Calculated properties

Formula  Space group  System  Functional  Remark  Result
zinc-blende GaAs  F-43m  Pd on Ga's site, charge -1, spin 1, about C3v symmetry, nucleus: As with 4 Ga at 2.45 to 2.47 Å, 6.18 Å from the atom with the most spin, mean of 6 alike  PBEsol on HSE06 geometries  the ground state is unsure; sensitive to the k-mesh  Voronoi spin population of the atom 0.035 electrons
germanium  -  interstitial Mn atom, at the measured lattice, charge +1, spin 2, about C3v symmetry, nucleus: Ge with 4 Ge at 2.45 to 2.53 Å and 1 Mn at 2.46 Å, 2.46 Å from the atom with the most spin  DD-PBE0 on HSE06 geometries  -  Voronoi spin population of the atom 0.020 electrons
zircon (ZrSiO4)  -  N–N complex (N_O–N_O), charge -1, spin 1/2, about C1 symmetry, nucleus: Zr with 7 O at 2.13 to 2.30 Å and 1 N at 2.16 Å, 2.16 Å from the atom with the most spin  r²SCAN on HSE06 geometries  this charge is never the stable one  Voronoi spin population of the atom -0.001 electrons
4H-carborundum  -  C–C complex (C_Si–C_Si), 4H polytype, charge +1, spin 1/2, on the quasi-cubic site of Si and the quasi-cubic site of Si, about C1 symmetry, nucleus: C with 1 C at 1.56 Å and 2 Si at 1.90 to 1.91 Å, with the most spin  r²SCAN on HSE06 geometries  -  Voronoi spin population of the atom 0.684 electrons
hafnium(IV) silicate  I41/amd, #141  Cu substituting for Hf, charge -2, spin 1/2, about C2v symmetry, nucleus: Cu with 4 O at 2.06 to 2.11 Å, part of the defect and with the most spin  PBEsol on HSE06 geometries  -  Voronoi spin population of the atom 0.696 electrons
polar orthorhombic hafnium(IV) oxide  Pca21, #29  Si–La complex (Si_Hf–La_Hf), charge 0, spin 1/2, about C1 symmetry, nucleus: Hf with 7 O at 2.05 to 2.31 Å, 2.16 Å from the atom with the most spin  PBEsol on HSE06 geometries  a lower, rearranged state exists; the electron may be partly the host's own  Voronoi spin population of the atom 0.005 electrons
hafnium zirconate  Pc, #7  Ag substituting for Hf, polar orthorhombic phase, Hf and Zr in alternate (001) planes, charge +1, spin 1, about C1 symmetry, nucleus: Zr with 7 O at 2.02 to 2.26 Å, 4.37 Å from the atom with the most spin  HSE06  a lower, rearranged state exists  Voronoi spin population of the atom -0.014 electrons; PAW-sphere s spin population of the atom -0.003 electrons; d-orbital spin population in the atom's PAW sphere -0.010 electrons
elemental silicon  -  H–S complex (H_i–S_Si), charge 0, spin 1/2, about C3v symmetry, nucleus: Si with 1 S at 2.33 Å and 3 Si at 2.34 to 2.35 Å, with the most spin, mean of 3 alike  PBEsol on HSE06 geometries  the cell is far too small for this state  Voronoi spin population of the atom 0.067 electrons
antiferrodistortive strontium titanium trioxide  -  Co substituting for Ti, charge -1, spin 2, about C1 symmetry, nucleus: Ti with 6 O at 1.87 to 2.06 Å, 3.88 Å from the atom with the most spin  PBEsol on HSE06 geometries  the ground state is unsure; some of the distortion may be the host's own  Voronoi spin population of the atom 0.018 electrons
m-zirconium(IV) oxide  -  La–Cl complex (La_Zr–Cl_O), charge -1, spin 1/2, on the O site with 3 Zr at a mean 2.09 Å, about C1 symmetry, nucleus: Zr with 6 O at 2.05 to 2.30 Å and 1 Cl at 2.49 Å, with the most spin  PBEsol on HSE06 geometries  -  Voronoi spin population of the atom 0.308 electrons
gallium monophosphide  -  Zn–O complex (Zn_Ga–O_P), charge -1, spin 1/2, about Cs symmetry, nucleus: P with 4 Ga at 2.35 to 2.39 Å, 2.39 Å from the atom with the most spin  DD-PBE0 on HSE06 geometries  this charge is never the stable one  Voronoi spin population of the atom 0.055 electrons
indium monophosphide  -  C–C complex (C_P–C_P), charge +1, spin 1/2, about Cs symmetry, nucleus: In with 1 C at 2.35 Å, 2 P at 2.61 Å and 1 In at 3.08 Å, 3.75 Å from the atom with the most spin  PBEsol on HSE06 geometries  this charge is never the stable one  Voronoi spin population of the atom 0.086 electrons
β-gallium sesquioxide  C2/m, #12  Mo substituting for Ga, charge +2, spin 1/2, on the Ga site with 6 O at a mean 2.00 Å, about Cs symmetry, nucleus: Mo with 6 O at 1.90 to 2.09 Å, part of the defect and with the most spin  HSE06  -  Voronoi spin population of the atom 0.817 electrons; PAW-sphere s spin population of the atom 0.004 electrons; d-orbital spin population in the atom's PAW sphere 0.767 electrons; f component of the site's PAW-sphere spin magnetisation 0.001 electrons
hexagonal lanthanum sesquioxide  -  vacancy–F complex (Vac_O–F_O), charge -3, spin 1, on the O site with 6 La at a mean 2.73 Å and the O site with 4 La at a mean 2.39 Å, about C1 symmetry, nucleus: La with 6 O at 2.41 to 3.16 Å, 3.75 Å from the atom with the most spin  PBEsol on HSE06 geometries  the ground state is unsure  Voronoi spin population of the atom 0.232 electrons
aluminium nitride  -  Sc–Hf complex (Sc_Al–Hf_Al), charge -1, spin 1, about Cs symmetry, nucleus: Hf with 5 N at 2.05 to 2.79 Å, part of the defect and with the most spin  DD-PBE0 on HSE06 geometries  -  Voronoi spin population of the atom 0.654 electrons
rutile tin(IV) oxide  P42/mnm, #136  Mn substituting for Sn, charge 0, spin 3/2, about D2h symmetry, nucleus: Mn with 6 O at 1.94 to 1.96 Å, part of the defect and with the most spin  DD-PBE0 on HSE06 geometries  -  Voronoi spin population of the atom 3.052 electrons